crystal; case; method; remark; result
gaseous PbCl3; name: lead trichloride; ωB97X-D3(BJ); -; "vibrational wavenumber in the harmonic approximation (mode 1 out of 6, lowest first) 76 cm-1; vibrational wavenumber in the harmonic approximation (mode 2 out of 6, lowest first) 78 cm-1; vibrational wavenumber in the harmonic approximation (mode 3 out of 6, lowest first) 87 cm-1; vibrational wavenumber in the harmonic approximation (mode 4 out of 6, lowest first) 319 cm-1; vibrational wavenumber in the harmonic approximation (mode 5 out of 6, lowest first) 329 cm-1; vibrational wavenumber in the harmonic approximation (mode 6 out of 6, lowest first) 330 cm-1"
the reaction CHC* → CH* + C* on Al/Sc-terminated Al3Sc(111) precovered with 13.8 N per nm²; 1.16 nm² cell; r²SCAN+rVV10//rev-vdW-DF2; "the same calculation in rev-vdW-DF2 missed its lab check on clean surfaces' barriers; the surface itself rearranges; the layer rearranges into a lower form than its reference; the layer has a lower arrangement that the search missed; the barrier may be too high, as the path starts above the reactants' lowest state; counts from the reactant's rearranged layer; the top may be too high, as its layer is in a higher form than the reactant's; the layer is metastable"; intrinsic activation energy of the surface step, from the adsorbed reactant 3.05 eV